Simulation summary

PET-OMAD-S (machine-learned potential) predicts that BaMgBiBr (R-3m) has an elastic tensor component C44 of 19.96 GPa, a VRH Poisson's ratio of 0.279, a longitudinal acoustic velocity (polycrystalline average) of 3.033 km s⁻¹, a polycrystalline shear wave velocity of 1.679 km s⁻¹ and a Debye temperature from elastic constants of 170.6 K. PET-OMat-S (machine-learned potential) gives HfCo2Au (P4/mmm) an elastic tensor component C44 of 112.5 GPa, a VRH Poisson's ratio of 0.275, a longitudinal acoustic velocity (polycrystalline average) of 4.516 km s⁻¹, a polycrystalline shear wave velocity of 2.517 km s⁻¹ and a Debye temperature from elastic constants of 342.9 K. PET-OMat-S (machine-learned potential) predicts that Ti2WZn (Fm-3m) has an elastic tensor component C44 of 47.42 GPa, a VRH Poisson's ratio of 0.373, a longitudinal acoustic velocity (polycrystalline average) of 4.641 km s⁻¹, a polycrystalline shear wave velocity of 2.090 km s⁻¹ and a Debye temperature from elastic constants of 279.7 K. PET-OMat-S (machine-learned potential) predicts that Hg4ZnSe5 (R3m) has an elastic tensor component C44 of 14.05 GPa, a VRH Poisson's ratio of 0.338, a longitudinal acoustic velocity (polycrystalline average) of 2.987 km s⁻¹, a polycrystalline shear wave velocity of 1.477 km s⁻¹ and a Debye temperature from elastic constants of 160.0 K. DFT (PBEsol) predicts that TaVMoIr (F-43m) has an elastic tensor component C44 of 107.1 GPa, an isotropically averaged Drude plasma energy of 4.234 eV, a directionally averaged resistivity–mean free path product of 9.836 10⁻¹⁶ Ω m², a VRH Poisson's ratio of 0.318, a longitudinal acoustic velocity (polycrystalline average) of 5.389 km s⁻¹ and a polycrystalline shear wave velocity of 2.784 km s⁻¹. vdW-DF2 predicts that YSn2N3 (P-3m1) has an elastic tensor component C44 of 24.48 GPa, a VRH Poisson's ratio of 0.396, a longitudinal acoustic velocity (polycrystalline average) of 4.725 km s⁻¹, a polycrystalline shear wave velocity of 1.963 km s⁻¹ and a Debye temperature from elastic constants of 263.0 K. HISS predicts that YScCS (P-6m2) has an elastic tensor component C44 of 82.97 GPa, a VRH Poisson's ratio of 0.219, a longitudinal acoustic velocity (polycrystalline average) of 7.520 km s⁻¹, a polycrystalline shear wave velocity of 4.510 km s⁻¹ and a Debye temperature from elastic constants of 576.7 K. r2SCAN meta-GGA gives Au3TaSe4 (P-43m) an elastic tensor component C44 of 13.25 GPa, a VRH Poisson's ratio of 0.286, a longitudinal acoustic velocity (polycrystalline average) of 2.610 km s⁻¹, a polycrystalline shear wave velocity of 1.429 km s⁻¹ and a Debye temperature from elastic constants of 156.0 K. MACE-MPA-0 (machine-learned potential) predicts that PtNi2Si (I4/mcm) has an elastic tensor component C44 of 79.78 GPa, a VRH Poisson's ratio of 0.330, a longitudinal acoustic velocity (polycrystalline average) of 5.165 km s⁻¹, a polycrystalline shear wave velocity of 2.600 km s⁻¹ and a Debye temperature from elastic constants of 376.8 K. PET-MAD-S 1.6 (machine-learned potential) gives Y3CuAl5 (P-62m) an elastic tensor component C44 of 73.07 GPa, a VRH Poisson's ratio of 0.213, a longitudinal acoustic velocity (polycrystalline average) of 5.746 km s⁻¹, a polycrystalline shear wave velocity of 3.470 km s⁻¹ and a Debye temperature from elastic constants of 418.7 K. Stillinger-Weber (force field) gives Zn5SSe2Te2 (R3m) an elastic tensor component C44 of 29.10 GPa, a VRH Poisson's ratio of 0.321, a longitudinal acoustic velocity (polycrystalline average) of 5.074 km s⁻¹, a polycrystalline shear wave velocity of 2.608 km s⁻¹ and a Debye temperature from elastic constants of 299.1 K. MACE-MPA-0 (machine-learned potential) predicts that Pt4Zn (I4/m) has an elastic tensor component C44 of 73.09 GPa, a VRH Poisson's ratio of 0.378, a longitudinal acoustic velocity (polycrystalline average) of 3.942 km s⁻¹, a polycrystalline shear wave velocity of 1.746 km s⁻¹ and a Debye temperature from elastic constants of 236.5 K.